First-principles data

## amorphous In-Ga-Zn oxide (In:Ga:Zn = 1:1:4), O atom (bonded to 1 In and 3 Zn; 3.48 Å from the defect) at interstitial H (charge -1; as H on metal; nearest metals Ga at 1.6 Å, Zn at 2.6 Å, Zn at 2.9 Å, Zn at 3.0 Å and Zn at 3.0 Å)
LAK on r2SCAN geometries results
remark: such values missed their lab check; a learned potential made the glass; usually not the lowest form at this charge
NQCC C_Q for ¹⁷O: 3.27 MHz

## amorphous indium gallium zinc oxide with an atomic ratio of In:Ga:Zn = 3:1:1, In atom (neighbours O at 2.09, 2.09, 2.10, 2.16 and 2.21 Å; nearest metal Zn at 3.09 Å; 4.26 Å from the defect) at an O vacancy holding one H (charge 0; as H on metal; the missing O was bonded to 2 In, 1 Ga and 1 Zn; nearest metals In at 2.0 Å, In at 2.1 Å, In at 2.5 Å, Zn at 2.6 Å and Ga at 3.2 Å)
HSE06 on r2SCAN geometries results
remark: not checked against measurements; a learned potential made the glass; this method's Ga and In couplings were 30 to 70% too small in two measured radicals; the isotropic part lacks core polarization; this form is never the stable one in HSE06
isotropic hyperfine parameter a for In-115: 39.3 MHz
¹¹⁵In hyperfine coupling tensor principal component (smallest in magnitude): 37.6 MHz
principal value of A(¹¹⁵In) with the second-largest magnitude: 37.9 MHz
largest-magnitude principal value of the ¹¹⁵In hyperfine tensor: 42.4 MHz

## Si0.5Ge0.5(100)-(2×1), with one Cl on each dimer atom, etch step (*Si)2(*SiCl)GeCl → the surface without it + GeCl2(g) (GeCl2 leaving, with its neighbour's Cl), 1.22 nm² cell, Ge site starting with one 2.16 Å bond to Cl and 2.40, 2.41 and 2.46 Å bonds to Si
r2SCAN+rVV10 results
remark: this method missed its lab check on desorption; for the first to leave a perfect terrace; one random arrangement of the alloy; other bonds change too
E_rxn to the isolated products: 4.58 eV

## amorphous InGaZnO4 of low density (4.75 g/cm³), O atom (bonded to 1 In, 1 Ga and 1 Zn; 3.08 Å from the defect) at an O vacancy (charge 0; the missing O was bonded to 2 In and 1 Zn; nearest metals In at 2.1 Å, In at 2.2 Å, Zn at 2.5 Å, Zn at 2.8 Å and Zn at 3.6 Å)
DFT (r2SCAN) results
remark: such values missed their lab check; a learned potential made the glass
NQCC C_Q for ¹⁷O: 5.57 MHz
quadrupolar asymmetry parameter ηQ: 0.27